According to r²SCAN, Na substituting for Ga at a c-type threading screw dislocation (TSD) in GaN (gallium(III) nitride) [P6₃mc] (b = [0001], line direction [0001], lowest-energy core found, one defect every 10.4 Å along the line) has a Na nearest-neighbour distance at the dislocation core (q = +1) of 2.12 Å, a Löwdin Q(Na), core site, charge state +1 of 0.84 e, a m_Hirshfeld(Na) at the dislocation core, q = +1 of 0.01 Bohr magnetons, a distance of the lowest-energy site from the dislocation core centre, charge state +1 of 1.8 Å and an excess Voronoi volume of its most stable site in the clean dislocation core, for charge state +1 of 7.6 %.
According to r²SCAN, an additional sodium atom in the amorphous InGaZnO₄ matrix (q = +1, ensemble mean over amorphous models, lowest-energy site in each) (remark: this method missed its lab check; a learned potential made the glass) has a minimum interatomic distance to Na of 2.24 Å.
At the r²SCAN level, an extra Na atom in amorphous SiOCN with 11% H (charge +1, mean over cells' lowest sites) (remark: this method missed its lab check; the glass is a bond-switching model) shows a minimum interatomic distance to Na of 2.42 Å.
At the r²SCAN level, interstitial Na in a-C:H (36 at.% H) (q = 0, ensemble mean over amorphous models, lowest-energy site in each) (remark: this method missed its lab check; the glass is a bond-switching model; charge or spin leaves the guest in some cells) shows a minimum interatomic distance to Na of 2.35 Å.
At the r²SCAN level, an extra Na atom in amorphous WO3 (charge +1, mean over cells' lowest sites) (remark: this method missed its lab check; a learned potential made the glass) shows a minimum interatomic distance to Na of 2.32 Å.
At the r²SCAN level, an added sodium atom in amorphous SiO₂ of normal density made by bond switching (q = 0, ensemble mean over amorphous models, lowest-energy site in each) (remark: this method missed its lab check; the glass is a bond-switching model; charge or spin leaves the guest in some cells) shows a minimum interatomic distance to Na of 2.49 Å.
At the r²SCAN level, interstitial Na at the C core of the basal 90° Shockley partial in SiC [P63mc] (4H polytype, Burgers vector 1/3⟨1-100⟩, line along ⟨11-20⟩, glide plane (0001), core structure: glide set, with the double-period reconstruction, one defect per 12.3 Å of line) shows a Na nearest-neighbour distance at the dislocation core (q = +1) of 2.18 Å, a Löwdin Q(Na), core site, charge state +1 of 0.81 e, a distance of the lowest-energy site from the dislocation core centre, charge state +1 of 1.7 Å and an excess Voronoi volume of its most stable site in the clean dislocation core, for charge state +1 of 3.6 %.
At the r²SCAN level, an extra Na atom in OSG (SiCOH) with a CH3:Si ratio of 1:3 (q = 0, ensemble mean over amorphous models, lowest-energy site in each) (remark: this method missed its lab check; the glass is a bond-switching model) shows a minimum interatomic distance to Na of 2.48 Å.